Simulation summary

1. MgZrO3 (magnesium zirconium oxide) (space group #148): first-order quasi-harmonic phonons in HSE06 (with r²SCAN's k-mesh correction) thermal expansion coefficient along the b axis at 300 K (HSE06) 7.4 10⁻⁶/K, thermal expansion coefficient along the c axis at 300 K (HSE06) 11.0 10⁻⁶/K, minimum linear thermal expansion coefficient over all directions at 300 K (HSE06) 7.4 10⁻⁶/K, largest principal thermal expansion coefficient α_max (HSE06, 300 K) 11.0 10⁻⁶/K